DFT (r2SCAN) gives tetragonal Mg₄PdAg (space group P4/mmm) a nearest neighbours (Mg–Pd) of 2.75 Å and a nearest neighbours (Mg–Ag) of 2.84 Å.
DFT (r2SCAN) gives rhombohedral Mn₂NiPtSb₂ (space group R3m) a computed band gap of 0.00 eV.
r2SCAN+rVV10 gives C12H10Cl2Cu2N2 (space group P21/c) a formation energy of -0.09 eV/atom.
hybrid DFT (HSE06) predicts that tetragonal Ta₂TeSe₈ (space group I422) has a computed band gap of 0.00 eV.
DFT (r2SCAN) gives rhombohedral PrAgAl₂ (space group R-3m) a resistivity times mean free path along worst axis of 31.2 ×10⁻¹⁶ Ω m².
DFT (r2SCAN) gives tetragonal Sc₄Mg₃In (space group I4/mmm) an interband ε2 (0.5 eV) of 45, an interband ε2 (0.75 eV) of 25, an interband ε2 (1 eV) of 23, an interband ε2 (1.25 eV) of 25, an interband ε2 (1.5 eV) of 24 and an interband ε2 (2 eV) of 18.
hybrid DFT (HSE06) gives monoclinic Rb₃ZnB₅O₁₀ (space group P2₁/c) a computed least direct gap of 6.08 eV and a computed band gap with spin-orbit coupling of 6.04 eV.
r2SCAN+rVV10 predicts that orthorhombic LiBaCeTe₃ (space group Cmcm) has a mean Bader charge (Li) of 0.87 e, a mean Bader charge (Ba) of 1.44 e, a mean Bader charge (Ce) of 1.69 e and a mean Bader charge (Te) of -1.33 e.
r2SCAN+U gives monoclinic V₃(PO₄)₂ (vanadium(II) phosphate) (space group P2₁/c) a field gradient Vzz (P) of 2.86 ×10²¹ V/m² and a field gradient's asymmetry (P) of 0.16.
r2SCAN+rVV10 predicts that KLiAl2Cl8 (space group R-3) has a mean electron effective mass of 0.45 m_e.
DFT (r2SCAN) predicts that orthorhombic Sc₅Nb (space group Cmmm) has a site moments (Nb) of -0.18 μB.
r2SCAN+rVV10 shifted to the HSE06 gap gives orthorhombic LiBaCeS₃ (space group Cmcm) a refractive index at long wavelengths of 2.10, an electronic permittivity of 4.40, a refractive index at 589 nm of 2.16, a birefringence at long wavelengths of 0.060, a birefringence at 589 nm of 0.066 and an onset of direct absorption at 1 per μm of 3.06 eV.
r2SCAN + SOC gives monoclinic C₂H₆BaN₈O₄ (space group C2/c) a valence spin splitting of 0.00 meV, a valence spin splitting coefficient α of 0.00 eV Å, a conduction spin splitting of 0.00 meV and a conduction spin splitting coefficient α of 0.00 eV Å.
r2SCAN+rVV10 gives triclinic C₁₆H₂₀Br₄CdN₆O₈ (space group P-1) an elastic constant (C11) of 66.4 GPa, an elastic constant (C12) of 27.2 GPa, an elastic constant (C13) of 15.8 GPa, an elastic constant (C22) of 28.0 GPa, an elastic constant (C23) of 15.6 GPa and an elastic constant (C33) of 34.4 GPa.
r2SCAN+rVV10 gives hexagonal NaTi₃Bi₅ (space group P6/mmm) a mean interband ε2 from 800 to 2500 nm of 23.
DFT (r2SCAN) predicts that orthorhombic TlCuPdF₅ (space group Imma) has a nearest neighbours (Cu–F) of 1.90 Å, a nearest neighbours (Pd–F) of 1.98 Å and a nearest neighbours (Tl–F) of 2.77 Å.
r2SCAN+rVV10 predicts that C12H16FNO4 (space group P-1) has an electrons per atom (filled shells, N 2p) of 3.7, a band centre from the valence band top (filled shells, N 2p) of -7.10 eV, an electrons per atom (filled shells, F 2p) of 5.2 and a band centre from the valence band top (filled shells, F 2p) of -6.05 eV.
DFT (r2SCAN) gives cubic MgIrPdIn (space group F-43m) (remark: elastically unstable) an elastic constant (C11) of 143 GPa, an elastic constant (C12) of 157 GPa and an elastic constant (C44) of 89.2 GPa.
DFT (r2SCAN) predicts that orthorhombic ScPtCu (space group Cmcm) has a formation energy of -0.76 eV/atom.
DFT (r2SCAN) predicts that orthorhombic Ta₃W₂Mo₃ (space group Immm) has an elastic constant (C11) of 459 GPa, an elastic constant (C12) of 166 GPa, an elastic constant (C13) of 157 GPa, an elastic constant (C22) of 398 GPa, an elastic constant (C23) of 213 GPa and an elastic constant (C33) of 410 GPa.
r2SCAN+rVV10 predicts that monoclinic Y₆SnSb₂Te₃ (space group C2/m) has a mean Bader basin volume (Y) of 17.1 Å³, a mean Bader basin volume (Sn) of 42.0 Å³, a mean Bader basin volume (Sb) of 41.8 Å³ and a mean Bader basin volume (Te) of 41.8 Å³.
DFT (r2SCAN) gives monoclinic MgPd₃B (space group Cm) a volume of 14.0 Å³/atom.
DFT (r2SCAN) predicts that tetragonal Mn₂CoAl₃ (space group P4/mmm) has a mean Bader basin volume (Mn) of 15.7 Å³, a mean Bader basin volume (Co) of 19.2 Å³ and a mean Bader basin volume (Al) of 9.1 Å³.
DFT (r2SCAN) predicts that orthorhombic Y₂FeSn₄ (space group Amm2) has a log moment slope with log volume of 1.10 and a hydrostatic bulk modulus of 66.3 GPa.